Simulation summary

r²SCAN ΔSCF on r²SCAN+rVV10 geometries gives a surface Al atom (bonded to 3 N, and to F of the adsorbate; 0.1 Å below the adsorbate-free surface's top heavy atom) beside intact adsorbed hexafluorobutadiene on clean AlN(10-10) (adsorbate coverage of 1.08 per nm²) (remark: its lab check passed, but had no case like this; its calibration, in a metal, may not carry over; at best metastable, as a reacted form is lower) an Al 2p3/2 binding energy (referenced to the vacuum level of the adsorbate-free surface, calibrated to one measured line) of 78.30 eV.
PBEsol ΔSCF on r²SCAN+rVV10 geometries predicts that a surface Al atom (bonded to 3 O, and to C of the adsorbate; 0.1 Å below the adsorbate-free surface's top heavy atom) beside reacted ZnEt2 (split into C2H5Zn (on O) and C2H5 (on Al)) on clean amorphous Al2O3 surface (adsorbate coverage of 0.90 per nm²) (remark: its lab check passed, but had no case like this; one small patch, and a learned potential made the glass; its calibration, in a metal, may not carry over; other products may be lower) has an Al 2p3/2 binding energy (referenced to the vacuum level of the adsorbate-free surface, calibrated to one measured line) of 78.94 eV.
r²SCAN ΔSCF on r²SCAN+rVV10 geometries predicts that an Al atom (bonded to O and 2 C, and to 2 W of the surface) of intact adsorbed AlMe2(OiPr) on bare (110)-oriented tungsten surface (adsorbate coverage of 0.88 per nm²) (remark: its lab check passed, but had no case like this; its calibration, in a metal, may not carry over; at best metastable, as a reacted form is lower) has an EB(Al 2p3/2) (EF = 0, calibrated to one experimental line) of 72.70 eV.
r²SCAN ΔSCF on r²SCAN+rVV10 geometries gives an Al atom (in CH3AlCl; bonded to C and Cl, and to 2 O of the surface) of reacted AlMe2Cl (split into CH3AlCl (on Cu and O) and CH3O (with O from the slab, with no bond to the surface)) on clean Cu2O(111) (adsorbate coverage of 0.81 per nm²) (remark: its lab check passed, but had no case like this; another termination may be more stable; the surface is metastable, as it has a lower form; its calibration, in a metal, may not carry over; other products may be lower) an Al 2p3/2 binding energy (referenced to the vacuum level of the adsorbate-free surface, calibrated to one measured line) of 79.39 eV.
PBEsol ΔSCF on r²SCAN+rVV10 geometries predicts that an Al atom (in CH3AlCl; bonded to C and Cl, and to 2 Si of the surface) of reacted AlMe2Cl (split into CH3AlCl (on Si) and CH3 (on Si)) on bare silicon (111) in the adatom and rest-atom (2×2) reconstruction (adsorbate coverage of 0.65 per nm²) (remark: its lab check passed, but had no case like this; the real surface's full reconstruction is left out; its calibration, in a metal, may not carry over; other products may be lower) has an Al 2p3/2 binding energy (referenced to the vacuum level of the adsorbate-free surface, calibrated to one measured line) of 78.16 eV.
PBEsol ΔSCF on r²SCAN+rVV10 geometries gives an Al atom (in CH3AlCl; bonded to C and Cl, and to 2 N and Ga of the surface) of reacted AlMe2Cl (split into CH3AlCl (on Ga and N) and CH3 (on Ga)) on clean GaN(10-10) (adsorbate coverage of 1.01 per nm²) (remark: its lab check passed, but had no case like this; its calibration, in a metal, may not carry over; other products may be lower) an Al 2p3/2 binding energy (referenced to the vacuum level of the adsorbate-free surface, calibrated to one measured line) of 78.79 eV.
PBEsol ΔSCF on r²SCAN+rVV10 geometries gives a surface Al atom (bonded to 8 Al, and to O of the adsorbate; 0.2 Å above the adsorbate-free surface's top heavy atom; one of 2 alike) beside reacted RuO4 (split into O3Ru (on Al) and O (on Al)) on bare (111)-oriented aluminum surface (adsorbate coverage of 0.91 per nm²) (remark: its lab check passed, but had no case like this; other products may be lower) an EB(Al 2p3/2) (EF = 0, calibrated to one experimental line) of 73.14 eV and a binding energy offset of the aluminum 2p3/2 photoemission peak from the substrate's own peak of 0.50 eV.
PBEsol ΔSCF on r²SCAN+rVV10 geometries predicts that an Al atom (in C4H10AlO3; bonded to 2 C, and to 2 O of the surface) of the adsorbed product of the step O-AlEt2* + O3 → O-AlEt(CH2CH2-OOOH)* (earlier: AlEt3 monomer binds at O-H and loses Et as C2H6) on OH-terminated α-cristobalite SiO2(101) bearing 4.9 single Si–OH groups per square nanometer (adsorbate coverage of 0.61 per nm²) (remark: its lab check passed, but had no case like this; its calibration, in a metal, may not carry over; the product may have lower forms) has an Al 2p3/2 binding energy (referenced to the vacuum level of the adsorbate-free surface, calibrated to one measured line) of 78.93 eV.